Computed values

r2SCAN with HSE06 band edges run on CuGaSeS [I2_12_12_1], substitutional silicon on the gallium site finished: (0/+) charge transition level above the VBM = 1.72 eV, (0/+) charge transition level below the CBM = 0.02 eV
DFT (r2SCAN) run on KNbO3 [Amm2], (010) surface, ending in half a plane of O over KNbO finished: displacement of surface oxygen atoms away from the middle of the slab = -0.15 Å
DFT (r2SCAN) run on (01-12) calcite-type ScBO3 surface, terminated by half a plane of BO over O finished: γ_surf = 1.13 J/m2
DFT (r2SCAN) run on baddeleyite (ZrO2), substitutional chlorine on the oxygen site next to substitutional hafnium on the zirconium site finished: metastable (+/2+) charge transition level above the VBM = -0.21 eV
r2SCAN with HSE06 band edges run on Mg2ZnSe2S [Cmc2_1], selenium on the sulfur site, Δμ at the growth limit of lowest defect ΔHf (remark: Its formation energy is below zero at every Fermi level, so either the crystal takes up this defect in bulk, or a competing phase that would limit it isn't listed) finished: defect formation energy at the valence band maximum (q = +1) = -0.14 eV, defect formation energy at the valence band maximum (q = 0) = -0.11 eV
DFT (r2SCAN) run on Fe2P-type Pd2Ge, dilute Au solute (remark: it replaces Pd) finished: enthalpy of solution at saturation = 0.08 eV, misfit volume ΔV = 3.3 Å³ per solute atom
r2SCAN+rVV10 run on (100) Ag2GeTe3 surface [Cmc2_1], terminated by AgTe over GeTe finished: displacement of surface tellurium atoms away from the middle of the slab = 0.06 Å, displacement of surface silver atoms away from the middle of the slab = -0.74 Å
r2SCAN+rVV10 with HSE06 band edges run on Cs2Ac2ZrSe6 [C2/m], substitutional chromium on the zirconium site finished: (+/2+) charge transition level above the VBM = 0.06 eV, (+/2+) charge transition level below the CBM = 2.62 eV, (−/+) charge transition level above the VBM = 0.59 eV, (−/+) charge transition level below the CBM = 2.09 eV, (2−/−) charge transition level above the VBM = 2.53 eV, (2−/−) charge transition level below the CBM = 0.15 eV
r2SCAN with HSE06 band edges run on Rb2NaAl6F21 [C2], O on F's site, site 4c at 0.03 0.65 0.29 (remark: By its imaginary polar vibration the perfect crystal would distort at 0 K, and these numbers are for the undistorted form) finished: number of unpaired spins in charge state +1 = 0.00, number of unpaired spins in charge state 0 = 1, number of unpaired spins in charge state -1 = 0.00
hybrid DFT (HSE06) run on C15H15NO8 [P-1], substitutional fluorine on the oxygen site, atomic position 2i: 0.05, 0.11, 0.1 finished: (0/+) charge transition level above the VBM = 1.36 eV, (0/+) charge transition level below the CBM = 1.91 eV
DFT (r2SCAN) run on β-OsP4 [P-1], (11-2) surface, ending in 2 P over 3 P finished: isotropic part of the surface stress tensor (positive for tension) = 0.8 N/m
r2SCAN+rVV10 run on (0001) Cs6K3AlSb4 surface [P6_3/mmc], terminated by half a plane of Cs over Sb, from the bulk band edges finished: electron affinity (EA) = 1.20 eV